benitoite-type KCdP₃O₉ by r2SCAN => density of states effective mass for electrons 0.53 m₀, N_c at 300 K 9.8e+18 per cm³, E_CB2 − E_CB1 1.45 eV, hole effective mass m_p* 4.6 m₀, valence-band density-of-states effective mass 8.5 m₀, valence band effective density of states N_v at 300 K 6.3e+20 per cm³